Compound & Space group & Theory & Result \\
\hline
Ti2Ta4Al3C3 & C2/c & r²SCAN & Bader volume averaged over Ti sites 9.7 Å^3; Bader volume averaged over Ta sites 15.3 Å^3; Bader volume averaged over Al sites 18.2 Å^3; Bader volume averaged over C sites 11.3 Å^3 \\
barium cobalt sulfide Ba$_{6}$Co$_{25}$S$_{27}$ & P$\bar{1}$ & r2SCAN shifted to the HSE06 gap & RI (long-wavelength limit) 3.61; high-frequency dielectric constant 13.0; refractive index at 589 nm 3.13; birefringence in the long-wavelength limit 0.148; birefringence value (Δn) at λ = 589 nm 0.398; direct absorption onset at α = 1 μm⁻¹ 1.00 eV \\